- IrPt in P4/nmm, #129, point defect Rh_Ir, site fraction 1/16: r2SCAN+SOC substitution energy E_sub -0.20 eV